DFT results

DD-PBE0 predicts that interstitial H in amorphous In-Zn oxide (In:Zn = 1:1) (162-atom sample no. 2) (remark: a learned potential made the glass; not checked against measurements) has an energy below the CB edge at which the formation energies of the most stable +1 site and the most stable -1 site cross (hydride only for charge -1) of -0.83 eV and a +1/-1 transition level depth below the conduction band edge, from the global-minimum site of each charge state of -0.41 eV. r2SCAN meta-GGA predicts that an O atom (bonded to 1 In, 1 Ga and 2 Zn at 1.88 to 2.25 Å) in non-crystalline In–Ga–Zn oxide with [In]:[Ga]:[Zn] = 1:3:6 (sample 3, generated by quenching, no defect introduced) (remark: such values missed their lab check; a learned potential made the glass) has a ¹⁷O quadrupole coupling C_Q (eQV_zz/h) of -2.86 MHz and a quadrupolar asymmetry of 0.82. r²SCAN+rVV10 predicts that an antiparallel bilayer of ZrSe2 with its upper layer shifted 5/12 of the cell's long diagonal from AbC CbA stacking (under a vertical pressure of 8 GPa, sites lettered from the bottom, anions in capitals, AbC AcB is at 1/3) (remark: not checked against measurements) has an energy (enthalpy) change on going from AbC AcB to this stacking of 33.32 meV per unit cell, an interlayer distance between facing atomic planes of 2.631 Å and an electrostatic potential step Δφ across the slab (vacuum above minus below) of 47.6 mV. harmonic transition-state theory on RPBE//rev-vdW-DF2 gives the reaction Ni(CH3NC(CH3)NCH2)(Me-amd)* → Ni(Me-amd)* + CH3NC(CH3)NCH2* on Al/Ni-terminated NiAl(110) (Me-amd: N,N'-dimethylacetamidinate) a log₁₀ of the forward rate constant k_f (s⁻¹) at 200 °C of 12.7, a log₁₀ of the forward rate constant k_f (s⁻¹) at 300 °C of 12.9, a log₁₀ of the forward rate constant k_f (s⁻¹) at 400 °C of 13.0 and a log10 of the reverse rate constant in s⁻¹ at 300 °C, per site at unit coverages of 4.3. LAK on r²SCAN geometries gives a hydroxyl's O at interstitial H (charge -1; with two electrons trapped on metals) in amorphous InGaZnO₄ generated with a cooling rate of 3 K/ps (remark: such values missed their lab check; a learned potential made the glass; some sites may ionize in a larger cell; some sites aren't minima in HSE06; most sites include a lasting rearrangement of the glass; most sites are probably less stable than at charge +1) a mean absolute nuclear quadrupole coupling constant C_Q of oxygen-17 across 28 sites of 5.71 MHz, a minimum absolute nuclear quadrupole coupling constant C_Q of oxygen-17 among 28 sites of 3.33 MHz, a max abs(C_Q) of ¹⁷O over 28 sites of 7.85 MHz, a site-to-site variation in the absolute ¹⁷O quadrupole coupling constant C_Q (1σ, 28 sites) of 1.12 MHz, a ¹⁷O C_Q magnitude (mean of the 3 sites with 1 Ga and 1 Zn neighbors) of 6.31 MHz and a ¹⁷O C_Q magnitude (mean of the 3 sites with 2 In and 1 Zn neighbors) of 4.77 MHz. scalar-relativistic r²SCAN predicts that a neutral P atom interacting with a neutral Rh atom in vacuum (lowest-energy state found, zero impact parameter, as a function of c.m. collision energy) (remark: not checked against measurements) has a minimum interatomic separation R_min in a collision at 1 eV of 1.591 Å, a minimum interatomic separation R_min in a collision at 3 eV of 1.532 Å, a minimum interatomic separation R_min in a collision at 10 eV of 1.404 Å, a minimum interatomic separation R_min in a collision at 30 eV of 1.226 Å, a minimum interatomic separation R_min in a collision at 100 eV of 0.996 Å and a minimum interatomic separation R_min in a collision at 300 eV of 0.777 Å. ωB97M-V//ωB97X-D3(BJ) gives the gas-phase dissociation In(CH2Ph)Cl2⁻ → In(CH2Ph)Cl + Cl⁻ (remark: not checked against measurements) a dissociation energy D_0 of 2.10 eV. r²SCAN+rVV10//rev-vdW-DF2 gives the reaction Ru(EtCp)2* → Ru(EtCp)* + (EtCp)* on Ru(0001) (remark: the same calculation in rev-vdW-DF2 missed its lab check; the path may rise further; only an estimate, as no saddle converged) an activation barrier relative to the adsorbed reactant of 1.69 eV and a transition-state energy referenced to the vapor-phase reactant of -0.14 eV. LAK ΔSCF on r²SCAN geometries gives an O atom (neighbours Zn at 1.97 Å (which has 4 O), Zn at 2.04 Å (5 O), In at 2.11 Å (5 O), In at 2.18 Å (6 O)) in non-crystalline In–Ga–Zn oxide with [In]:[Ga]:[Zn] = 2:1:2 (sample 4, generated by quenching, no defect introduced) (remark: not checked against measurements; a learned potential made the glass) a XPS chemical shift ΔE_b of the O 1s level relative to its mean in the defect-free film of 0.14 eV. PBEsol + Landauer transport gives the asymmetric 48.6° grain boundary (2 -5 0)/(-14 -1 8) (Σ87) in fcc Ir (remark: the same calculation in r2SCAN missed its lab check) an areal resistance of 0.613 fΩ m², a R̄ of 55.8 % and a Landauer G/A of 0.9097 ×10¹⁵ S/m². rev-vdW-DF2 gives CHC on the Ni/Si-terminated NiSi(010) surface (b < a < c setting) a sum of net atomic Bader charges over the adsorbate of -2.01 e, a change in work function due to adsorption of one adsorbate per 1.16 nm² of -0.19 eV and a highest adsorbate normal-mode frequency (harmonic approximation) of 3030 cm⁻¹. r2SCAN meta-GGA gives a substitutional F impurity at the O site adjacent to a substitutional F impurity at the O site (F_{O}–F_{O}) in α-aluminum oxide (lowest-energy configuration for each charge state) (remark: the pair may not be bound; not checked against measurements) a relaxation volume at charge +2, Fermi level at the top of the valence band of 4.3 Å3, a relaxation volume ΔV_rel of the +2 charge state, Fermi energy at the conduction band edge of 20.2 Å3, a change in formation energy per unit tensile biaxial strain in the (001) plane for charge state +2 with the Fermi level at the valence band maximum of 67 meV/%, a minimum ∂E_form/∂ε over orientations, uniaxial tension along [100] with lateral relaxation, charge state +2, Fermi level at E_v of 11 meV/% and a strain coefficient of the formation energy (tension positive) for uniaxial loading along [100] with free lateral relaxation, most positive over orientations, charge +2, Fermi level at E_V of 47 meV/%. ωB97M-V/SMD//B3LYP-D4 predicts that F⁻-induced Sn–O bond scission in the SnO₂ model cluster Sn(OH)₃-OSn(OH)₃ in water (no further explicit waters, etchant at 1 mol/L, a path on which the metal first binds the new group) (remark: this method missed its lab check; includes the metal's uptake of water; the metal may hold too few waters; with so few waters the separated reactants lie too high, so the etchant seems too reactive; forms with a further bridge, which can be much lower, were left out) has a ΔE_elec of the reactant complex vs. separated reactants of -81.7 kJ mol⁻¹, a TS1 electronic energy relative to the free reactants (Sn-F bond forms) of -78.8 kJ mol⁻¹, an electronic energy of the uncleaved intermediate with a new non-water group attached to the metal, relative to the sum of the isolated reactant energies of -150.5 kJ mol⁻¹, an electronic energy of the second saddle point (Sn-O breaking) relative to the separated-reactant asymptote of -37.3 kJ mol⁻¹ and an electronic energy of the post-reactive complex measured from the reactants at infinite separation of -49.4 kJ mol⁻¹. HSE06 hybrid DFT gives V_N near the Al₂O₃/GaN(0001) interface (3.5-Å depth in GaN relative to interface 2, (000-1) (N-polar) GaN face adjoining Al₂O₃, bonded to 4 Ga atoms) (remark: one site in one model; this method missed its lab check) an effective electron correlation energy, U_eff, of the defect in charge state +1 of 2.49 eV and an effective electron correlation energy, U_eff, of the defect in charge state 0 of -0.02 eV. rev-vdW-DF2 predicts that COS on a distorted clean cubic TaN(100) surface (adsorbed as the whole molecule, 0.65 per square nanometre) (remark: the thin slab distorts; the surface is metastable, as it has a lower form; a bond of the surface opens) has a shortest O-Ta bond length between adsorbate and surface of 1.95 Å. RPBE predicts that V_Os-V_Al divacancy in Os₂Al₃ (space group I4/mmm, #139) (remark: not checked against measurements; uses lower magnetic states in which it wasn't relaxed) has a pair binding energy for Al vacancy and Os vacancy (> 0 is attractive) of 0.82 eV. DFT (PBEsol) gives the (30-34) twin boundary in WC-type WC (remark: not checked against measurements; a lower structure may exist) a work of separation, W_sep of 5.61 J m-2. HSE06 on r²SCAN geometries predicts that a Zn atom (bonded to 5 O; 3.70 Å from the defect) at an O vacancy (charge +2; the missing O was bonded to 1 In, 1 Ga and 2 Zn; nearest metals In at 2.2 Å, Zn at 2.6 Å, Zn at 2.8 Å, Ga at 2.9 Å and Zn at 3.0 Å) in non-crystalline In–Ga–Zn oxide with [In]:[Ga]:[Zn] = 5:1:6 (remark: such values missed their lab check; a learned potential made the glass; the structure isn't a minimum in HSE06) has a zinc-67 quadrupolar coupling C_Q of 13.9 MHz. r²SCAN+rVV10//rev-vdW-DF2 gives the reaction H2O* + O* → 2 OH* on Ru/Si-terminated CsCl-type RuSi(110) (remark: the same calculation in rev-vdW-DF2 missed its lab check) an activation energy relative to the separately adsorbed reactants of 0.40 eV. ωB97X-D3(BJ) gives the bimolecular gas-phase abstraction step SiCl₃ + HfCl₄ → SiCl₄ + HfCl₃ an entropy of reaction at 298 K and 1 bar of -9.3 J/(mol K) and a ΔZPE_rxn of 1.8 kJ mol⁻¹. HSE06 hybrid DFT predicts that an As atom (bonded to 2 Ga at 2.43 to 2.52 Å and 2 In at 2.64 to 2.66 Å; 4.0 Å from the defect's centre; 4.9 Å into the In0.5Ga0.5As from the interface) at an As vacancy (charge +1; 4.8 Å into the In0.5Ga0.5As from the interface) in a stack of cation-terminated In₀.₅Ga₀.₅As(001) capped with Al₂O₃ (remark: one small model of the interface; the alloy is an ordered stand-in) has a ground-state IAO charge of As of -0.16 e. r²SCAN ΔSCF on r²SCAN+rVV10 geometries gives an I atom (bonded to Si; one of 3 alike) of intact adsorbed SiI4 on bare Si(100), with buckled dimers (p(2×2)) (coverage 0.85 per nm²) (remark: not checked against measurements; at best metastable, as a reacted form is lower; less sure, as electrons probably drifted into a level that the hole pulls down) an I 3d5/2 core-level shift (CLS) from the line of I bound to Si in gas-phase SiI₄ of -1.21 eV and a screening term in ΔE_B(I 3d5/2) relative to Si-bound I in SiI₄(g) of -1.90 eV. r2SCAN meta-GGA gives interstitial C in Ag (space group Fm-3m) (remark: not checked against measurements) a relative formation energy of C (most stable site = 0) of 0.00 eV. HSE06 hybrid DFT predicts that a substitutional Si impurity at the Al site (Si_{Al}) in InAl₇N₈ (space group Cm, #8) (alloy with ordered site occupancy, 4b crystallographic site with 4 adjacent nitrogen atoms, 1.89 Å away on average) (remark: this method missed its lab check) has a max. stable charge state q of 1 e and a lowest charge state that is stable of 0.00 e. r²SCAN-D4/SMD//B3LYP-D4 with 12 explicit outer waters predicts that the complexation equilibrium [VO(H₂O)₅]²⁺ + F⁻ ⇌ [VOF(H₂O)₄]⁺ + H₂O in water (remark: the same calculation in ωB97M-V/SMD missed its lab check; the method's mean absolute error on like measurements is 1.9 log units; a structure keeps a stray imaginary mode) has a log K for binding at 25 °C of 5.5. DFT (PBEsol) predicts that monoclinic HfO₂ with a (100) twin boundary (remark: not checked against measurements) has a work of separation, W_sep of 3.51 J m-2. r2SCAN meta-GGA gives an O atom (bonded to 2 In and 1 Ga; to 3 In and 1 Ga without the defect; 3.65 Å from the defect) at interstitial H (charge -1; as a hydroxyl; nearest metals Ga at 2.4 Å, In at 2.6 Å, In at 2.6 Å, In at 2.6 Å and In at 2.9 Å) in non-crystalline In–Ga–Zn oxide with [In]:[Ga]:[Zn] = 2:2:1 (remark: such values missed their lab check; a learned potential made the glass; it may ionize in a larger cell; metals trap two of the electrons, and in HSE06 such forms are almost never as stable as charge +1) a ¹⁷O quadrupole coupling C_Q (eQV_zz/h) of 3.61 MHz and a quadrupolar asymmetry of 0.67. r2SCAN meta-GGA predicts that V_O with added F near the a-SiO₂/a-InGaZnO₄ interface (model 2) (at a depth of 0.5 Å in amorphous InGaZnO₄ from interface 1) (remark: one site in one model; includes a wider rearrangement of the stack; a lower structure may be missing; not checked against measurements) has a passivation energy with respect to molecular F₂ for E_F at midgap of amorphous InGaZnO₄ (exothermic < 0) of -4.20 eV and a reaction energy for passivating the defect with HF and liberating 1/2 H₂, Fermi level at the middle of the amorphous InGaZnO₄ band gap (exothermic negative) of -1.38 eV. RPBE//r²SCAN+rVV10 gives the etch step (*CH2)SiF2(CH3) + HF(g) → *CH3 + SiF3(CH3)(g) (HF breaking the last Si-C back bond) on OH-terminated SiO₂(101) (α-cristobalite, single silanols, 4.9 OH nm⁻²) (computational cell spanning 1.63 nm² in the surface plane) (remark: not checked against measurements) a reactant adsorption energy (negative if bound) of -0.31 eV, a reaction energy from separated reactants to separated products of -1.48 eV, a reaction energy ΔE_r (free reactants to adsorbed products, desorption excluded) of -1.37 eV and an E_des of the gaseous product of -0.11 eV. r²SCAN with spin–orbit coupling + Boltzmann transport with a constant mean free path gives Nb₅Pd₄P₄ (space group I4/m, #87) (crystal structure from r2SCAN) (remark: not checked against measurements) a [ρ(B) − ρ(0)]/ρ(0) (orbital, B ⊥ J, mean of three axes, Bλ = 100 T nm) of 2.4 %, a [ρ(B) − ρ(0)]/ρ(0) (orbital, B ⊥ J, mean of three axes, Bλ = 1000 T nm) of 67 %, an orbital LMR at B × MFP = 100 T nm (mean of three axes) of 0.94 % and an orbital LMR at B × MFP = 1000 T nm (mean of three axes) of 21 %. r2SCAN meta-GGA predicts that a single C atom inserted into amorphous W₂N (in one cell, at the most stable site, with nearby atoms W 2.04, W 2.10, W 2.21, W 2.30, W 2.30, W 2.37 Å away) (remark: a learned potential made the glass) has a C vib. freq. (lowest of 3, fixed host) of 402 cm⁻¹, a median of the three carbon vibration frequencies in the frozen-host approximation of 511 cm⁻¹ and a C vib. freq. (highest of 3, fixed host) of 719 cm⁻¹. r²SCAN with HSE06 band edges gives a substitutional W impurity at the Hf site (W_{Hf}) in HZO (HfZrO₄) (space group P-1, #2) (ordered alloy) (remark: spin-orbit coupling matters here, and is left out; less sure for a partly filled d or f shell; the host's gap may be too narrow) a (2+/+) double donor level above the valence band of 2.89 eV, a (2+/+) double donor level below the conduction band of 2.49 eV, a (+/0) donor level above the valence band of 3.39 eV, a donor ionization energy (+/0) of 1.99 eV, an acceptor ionization energy (0/-) of 4.91 eV and a (0/-) acceptor level below the conduction band of 0.47 eV.